{"compound": "IrGa4Al", "space_group": "I4/mcm", "method": "r²SCAN", "mean density of states in a window of roughly ±0.4 eV centred on E_F [states/eV per atom]": 0.339, "modulus of rigidity (Hill average) [GPa]": 35.07, "Hill-averaged Young's modulus [GPa]": 95.15, "single-crystal elastic constant C11 [GPa]": 171.5, "single-crystal elastic constant C12 [GPa]": 49.27, "single-crystal elastic constant C13 [GPa]": 83.83}
{"compound": "SnHf4Se9Te", "space_group": "Cm, monoclinic", "system": "sheet, 2 layers", "method": "r2SCAN+D3(BJ)", "CBM depth below vacuum [eV]": 5.36}
{"compound": "Pd5ZrCa4(110) surface", "space_group": "P4/mmm, tetragonal", "system": "9.7 Å film", "method": "HSE", "remark": "doubtful: it includes the strain energy of another functional's geometry", "surface energy σ [J/m2]": 0.80}
{"compound": "GaNiHf(10-10) surface", "space_group": "P-62m, hexagonal", "system": "11.8 Å film", "method": "r2SCAN+SOC", "remark": "doubtful: it includes the strain energy of another functional's geometry", "surface energy σ [J/m2]": 2.39}
{"compound": "Sr2CaLaIr", "space_group": "P4/mmm", "system": "Mn substituting for Ir, 1 in 6", "method": "r2SCAN+rVV10", "mean density of states in a window of roughly ±0.4 eV centred on E_F [states/eV per atom]": 0.780, "spin polarization near E_F [%]": -3.30, "total magnetic moment per cell [μ_B]": 3.724, "largest local magnetic moment (spin contribution) [μ_B]": 3.927}
{"compound": "Ti2Ni3Cu3", "space_group": "R32", "system": "(10-10) surface, 3.9 Å film", "method": "HISS", "vacuum work function [eV]": 3.91}
{"compound": "beta-Si3N4", "space_group": "P63/m", "method": "GLLB-SC", "calculated largest energy gap near the Fermi level [eV]": 7.340, "calculated energy gap between occupied and unoccupied states [eV]": 7.340, "experimental value": "Si3N4 (amorphous): band gap = 5.0 eV (stoichiometric)"}
{"compound": "Co2GeSi", "space_group": "R3, rhombohedral", "system": "Cu_Ge (site 2 of 2), 1 in 8", "method": "GGA-PBEsol", "remark": "doubtful: the moment doesn't fit the electron count, so bands are partly filled on this k-mesh", "total magnetic moment per cell [μ_B]": 1.983, "largest local magnetic moment (spin contribution) [μ_B]": 0.346}